First-principles data

RPBE on rescaled PBEsol geometries run on Co in Fm-3m, Al solute atom at the (111) surface, Al adsorbed against a close-packed step (type B, triangular microfacet), adatom spacing 7.3 Å along the step, unreconstructed vicinal (332) with 11.3 Å terraces finished: local magnetic moment on Al = 0.0 μB